## wurtzite-type ZnS with magnesium substituted on 33.3% of the cation sites, cell and ions relaxed to zero stress, single Zn32Mg16S48 SQS cell
r2SCAN+rVV10 results
effective CN of Zn: 4.0
average bond length l_av of Zn: 2.337 angstrom
effective CN of Mg: 4.0
average bond length l_av of Mg: 2.425 angstrom
effective CN of S: 4.0
average bond length l_av of S: 2.363 angstrom

## rs-Zn0.67Mg0.33O with 2.08% Zr and 2.08% charge-compensating vacancies on the cation sites, cell and ions relaxed to zero stress, single Zn30Mg16ZrO48 SQS cell
r2SCAN+rVV10 results
effective CN of Zn: 5.9
average bond length l_av of Zn: 2.124 angstrom
effective CN of Mg: 5.9
average bond length l_av of Mg: 2.102 angstrom
effective CN of Zr: 5.9
average bond length l_av of Zr: 2.096 angstrom